{"formula": "Ca2GeSi", "sg": "Amm2, #38", "xc": "r2SCAN", "L* value": 70, "redness (a*)": -5, "b* value": -4, "CIELAB chroma C*": 6}
{"formula": "Heusler LuPd2In", "sg": "Fm-3m", "xc": "r2SCAN", "plasma frequency ωp [eV]": 6.35, "rms electron group velocity at EF [×10⁵ m/s]": 8.08, "figure of merit ρ0λ [×10⁻¹⁶ Ω m²]": 10.1}
{"formula": "SrMg2GaGe", "sg": "I4mm, #107", "xc": "r2SCAN", "bandwidth of hyperbolic dispersion [eV]": 0.37, "interband ε2 averaged over 800–2500 nm": 12}
{"formula": "Cu5Mn2(PO4)4(OH)2", "sg": "P-1, #2", "xc": "r2SCAN+U", "11 component of the elastic stiffness tensor in Voigt notation [GPa]": 171, "12 component of the elastic stiffness tensor in Voigt notation [GPa]": 85.5, "13 component of the elastic stiffness tensor in Voigt notation [GPa]": 87.0, "22 component of the elastic stiffness tensor in Voigt notation [GPa]": 169, "23 component of the elastic stiffness tensor in Voigt notation [GPa]": 81.8, "33 component of the elastic stiffness tensor in Voigt notation [GPa]": 151}
{"formula": "Sc6CrSb2", "sg": "P-62m, #189", "xc": "r2SCAN", "interband contribution to ε2 at 0.5 eV": 23, "interband contribution to ε2 at 0.75 eV": 25, "interband contribution to ε2 at 1 eV": 25, "interband contribution to ε2 at 1.25 eV": 29, "interband contribution to ε2 at 1.5 eV": 21, "interband contribution to ε2 at 2 eV": 14}
{"formula": "RbPbPmCl6", "sg": "P-31c, #163", "xc": "r2SCAN+rVV10", "remark": "4f levels left out", "energy above the convex hull [meV atom⁻¹]": 75, "mass density [g cm⁻³]": 3.48}
{"formula": "EuNi5In", "sg": "R-3m", "xc": "r2SCAN", "occupation n_5s per In atom": 1.2, "occupied In 5s band center relative to the Fermi level [eV]": -6.33, "occupation n_5p per In atom": 2.2, "occupied In 5p band center relative to the Fermi level [eV]": -3.21}
{"formula": "HfGa4Al", "sg": "P21/m, #11", "xc": "r2SCAN", "plasma frequency ωp [eV]": 4.44, "rms electron group velocity at EF [×10⁵ m/s]": 6.72, "figure of merit ρ0λ [×10⁻¹⁶ Ω m²]": 17.9, "ħω_p,min [eV]": 3.73, "maximum plasma frequency [eV]": 5.23, "resistivity scaling figure of merit ρλ for the best axis [×10⁻¹⁶ Ω m²]": 14.1}